{"compound": "W-Ru-Rh-Ag compound W4RuRhAg2", "space_group": "Pmma", "system": "SL with (m, n) = (2, 2)", "method": "rVV10", "remark": "doubtful: it includes the strain energy of another functional's geometry", "energy of formation [eV/atom]": 0.43}
{"compound": "W-Ni compound WNi2", "space_group": "Cmcm", "method": "DFT-r2SCAN", "energy of formation [eV/atom]": -0.01}
{"compound": "cobalt nickel nitride Co4Ni4N", "space_group": "Pmm2", "system": "SL with (m, n) = (2, 2)", "method": "SevenNet-l3i5 (machine-learned potential)", "energy of formation [eV/atom]": 0.00}
{"compound": "Nb2Co2SiGe", "space_group": "Pmc21", "system": "4 + 4 superlattice", "method": "DFT-r2SCAN", "energy of formation [eV/atom]": -0.58}
{"compound": "Li4CaPbP2H2", "space_group": "C2/m", "system": "2 + 2 superlattice", "method": "DFT-r2SCAN", "energy of formation [eV/atom]": -0.58}
{"compound": "NaSbSe2", "space_group": "R-3m", "method": "DFT (LDA)", "remark": "doubtful: it includes the strain energy of another functional's geometry", "energy of formation [eV/atom]": -0.62}
{"compound": "Mn-Co compound MnCo2", "space_group": "Fd-3m", "method": "RPA@PBEsol", "remark": "doubtful: it includes the strain energy of another functional's geometry", "energy of formation [eV/atom]": -0.02}
{"compound": "ordered Zn0.5Cd0.5As2", "space_group": "F222", "system": "SL with (m, n) = (1, 1)", "method": "DFT (LDA)", "energy of formation [eV/atom]": -0.04}
{"compound": "gold silver sulfide AuAg2S2", "space_group": "I4/mmm", "method": "AM05", "remark": "doubtful: it includes the strain energy of another functional's geometry", "energy of formation [eV/atom]": 0.03}
{"compound": "Ag-Au-Cu compound AgAuCu4", "space_group": "Amm2", "system": "SL with (m, n) = (1, 1)", "method": "DFT-r2SCAN", "energy of formation [eV/atom]": 0.02}
{"compound": "Au-In-Sn compound Au2InSn", "space_group": "P-6m2", "system": "SL with (m, n) = (3, 3)", "method": "DFT-HSE06", "energy of formation [eV/atom]": -0.19}
{"compound": "Ti-Rh-Cd-Al compound TiRh4Cd2Al", "space_group": "P4/mmm", "method": "PET-MAD-S 1.6 (machine-learned potential)", "energy of formation [eV/atom]": -0.60}
{"compound": "NiPdSi", "space_group": "P4/nmm", "method": "DFT-PBEsol", "energy of formation [eV/atom]": -0.73}
{"compound": "GeInBiSe", "space_group": "P3m1", "method": "PBEsol+D3", "remark": "doubtful: it includes the strain energy of another functional's geometry", "energy of formation [eV/atom]": -0.16}
{"compound": "platinum germanide PtGe2", "space_group": "Pnnm", "method": "r²SCAN+rVV10", "energy of formation [eV/atom]": -0.33}
{"compound": "zinc tin telluride ZnSnTe2", "space_group": "R-3m", "system": "SL with (m, n) = (2, 2)", "method": "PET-OMat-S (machine-learned potential)", "energy of formation [eV/atom]": -0.23}